{"compound": "HF/AlN(10-10) (3.2 molecules nm⁻² adsorbed on the clean surface)", "system": "simulation cell with a 0.93 nm² cross-section parallel to the surface", "method": "r2SCAN+rVV10", "remark": "from a provisional projection", "⟨ICOHP⟩ of H–N bonds, added H bound to 1 N [eV]": -8.61, "mean ICOBI per H–N bond, added H with 1 N neighbors": 0.84}